{"formula": "reaction Al(N(CH3)2)(acac)* → Al(N(CH3)2)* + acac* on Al/Cu-terminated θ-CuAl2(101)", "case": "acac: acetylacetonate", "xc": "optB88-vdW//rev-vdW-DF2", "remark": "this method puts whole depositions too far uphill", "reaction energy (each species adsorbed separately) [eV]": 0.84}
{"formula": "vanadium aluminum carbide", "sg": "#194", "case": "Mo diffusing by the vacancy mechanism, Al-site substitutional–vacancy pair, vacancy also on the Al site", "xc": "optB86b-vdW on r2SCAN geometries", "remark": "the same calculation in r2SCAN missed its lab check; diffusion in real samples may be far faster", "activation energy of diffusion with equilibrium vacancies (against bulk Al) [eV]": 4.07}
{"formula": "monoclinic ZrO2", "sg": "P21/c", "case": "F on O's site next to Y on Zr's site, charge +1, spin 1/2, on the O site with 3 Zr at a mean 2.09 Å, about C1 symmetry, nucleus: Zr with 7 O at 2.05 to 2.28 Å, 2.18 Å from the atom with the most spin", "xc": "PBEsol on HSE06 geometries", "remark": "the isotropic part is numerically unsure by about 3 MHz; the isotropic part lacks core polarization", "isotropic ⁹¹Zr hyperfine coupling a [MHz]": 7.37}
{"formula": "palladium silicide", "sg": "#189", "case": "Mg diffusing by the vacancy mechanism, at a Pd lattice site with a paired Pd vacancy, rich limits bounded by the pure elements or by spontaneously forming vacancies, no competing compounds included", "xc": "PBEsol on r2SCAN geometries", "remark": "the same calculation in r2SCAN missed its lab check; the whole cell distorts, so it may depend on the cell's size; diffusion in real samples may be far faster", "activation energy of diffusion with equilibrium vacancies (Pd-rich) [eV]": 3.17, "activation energy of diffusion with equilibrium vacancies (Si-rich) [eV]": 2.02}
{"formula": "H-passivated 4H-SiC(0001)", "case": "reaction SiH4(g) + H* → SiH3* + H2(g) (exchange with a surface group; the molecule's Si atom gives one of its own H atoms to the leaving group, and takes the surface's) at a surface Si atom, in-plane supercell area 0.98 nm²", "xc": "ωB97M-V//r2SCAN+rVV10", "remark": "not checked against measurements; the path's product lies well above the lowest", "reverse barrier (from the adsorbed products) [eV]": 0.54}
{"formula": "amorphous SiO2 on amorphous InGaZnO4 (model 2)", "case": "O atom (bonded to 1 H at 0.97 Å, 2 Zn at 2.00 to 2.10 Å and 1 In at 2.24 Å; bonded to the added H; 2.6 Å into the amorphous InGaZnO4 from the interface) at an O vacancy with added H and F (charge +2; 0.9 Å into the amorphous InGaZnO4 from the interface) in a stack", "xc": "HSE06 hybrid DFT", "remark": "one small model of the interface", "intrinsic-atomic-orbital (IAO) charge of O (ground state) [e]": -0.97}
{"formula": "tetragonal germania", "case": "Rh at the Ge position (Rh_Ge), charge +1, spin 1, about D2h symmetry, nucleus: Ge with 6 O at 1.85 to 1.90 Å, 3.47 Å from the atom with the most spin, mean of 4 alike", "xc": "DD-PBE0 on HSE06 geometries", "quadrupole coupling eQVzz/h of ⁷³Ge [MHz]": 15.8, "net spin on the atom (in its Voronoi cell) [electrons]": 0.000}
{"formula": "β-Si3N4(0001) with 6.0 NH2 and 6.0 NH per nm²", "case": "band of the Si-N stretch of NH2 bonded to Si (mixed with the motion of the slab's own bonds; the lower in wavenumber of 2 such; one mode per cell) at the reacting site after the step Ru(dmbd)(CO)3 → Ru(dmbd)(CO)2* + CO (dmbd = 2,3-dimethylbutadiene), 1.5 nm² cell", "xc": "r2SCAN+rVV10", "remark": "not checked against measurements; the product may have lower forms", "infrared intensity (per cell, field normal to the surface) [km/mol]": 19}
{"formula": "amorphous SiO2 with 4.1 OH per nm²", "case": "gain peak (mostly the O-H stretch of hydrogen-bonded OH bonded to Si; the lower in wavenumber of 2 such) in the infrared difference spectrum (after less before, reacting groups only, field normal to the surface, 20 cm-1 line width) of the step O-H* + SiMe3(OMe) → O-SiMe2(OMe)* + CH4, 1.5 nm² cell", "xc": "r2SCAN+rVV10", "remark": "not checked against measurements; one small patch, and a learned potential made the glass; the product may have lower forms", "infrared intensity gained (per cell, as that of one line of the same height) [km/mol]": 77}
{"formula": "pristine Mo(110)", "case": "band of the in-plane vibration of H bonded to three Mo (mixed with the up-and-down vibration of H bonded to three Mo; 2 modes per cell) at the reacting site after the step OMe* → H2C=O* + H* (earlier: OMe is adsorbed alone), 1.1 nm² per periodic cell", "xc": "DFT (PBEsol)", "remark": "such values missed their lab check in r2SCAN+rVV10; the product may have lower forms", "harmonic wavenumber (intensity-weighted mean) [cm-1]": 835}
{"formula": "hexagonal La2O3", "sg": "P-3m1", "case": "Hf on La's site next to interstitial H, charge -1, spin 1/2, about Cs symmetry, nucleus: Hf with 5 O at 2.05 to 2.12 Å and 1 H at 2.10 Å, part of the defect, 4.13 Å from the atom with the most spin", "xc": "HSE06 hybrid DFT", "remark": "hardly checked against measurements for such a metal; a lower, rearranged state exists; the cell is far too small for this state; the isotropic part lacks core polarization", "isotropic ¹⁷⁷Hf hyperfine coupling a [MHz]": 11.8, "axial ¹⁷⁷Hf hyperfine coupling b (A∥ = a + 2b) [MHz]": 0.34}
{"formula": "AlN(10-10) fully covered by NH2 on the top Al sites and H on the top N sites, one per site", "case": "reaction N-H* + N-Ga(NH2)2* → (N)2Ga(NH2)* + NH3 (condensation; following N-H* + GaMe3 → N-GaMe2* + CH4 and then N-GaMe2* + NH3 → N-GaMe(NH2)* + CH4 and then N-GaMe(NH2)* + NH3 → N-Ga(NH2)2* + CH4; the grafted Ga is bonded to one N and one NH2 of the surface), in-plane supercell area 0.93 nm²", "xc": "ωB97M-V//r2SCAN+rVV10", "remark": "not checked against measurements", "reaction energy (to the separated products) [eV]": 1.96, "reaction energy (to the separated products, at the best site found) [eV]": 1.58, "reaction energy (to the adsorbed products, before desorption) [eV]": 0.49, "desorption energy of the gaseous product [eV]": 1.47}